First-principles data

Rb$_{2}$BrF (space group No. 123) by PBE (remark: doubtful: the cell and its end members may not have kept one structure) -> energy of mixing from RbF and RbBr in the Fm-3m structure 138.1 meV/atom
Rb4BrF3 (space group Pm-3m) by PBEsol (remark: doubtful: the cell and its end members may not have kept one structure) -> energy of mixing from RbF and RbBr in the Fm-3m structure 152.0 meV/atom